crystal & space group & system & functional & remark & total magnetic moment per cell [μB] & largest on-site spin moment [μB] \\
\hline
TiO2-II & Pbcn & Ag substituting for Ti, 1 in 8 & DFT-LDA & doubtful: the moment doesn't fit the electron count, so bands are partly filled on this k-mesh & 0.768 & 0.215 \\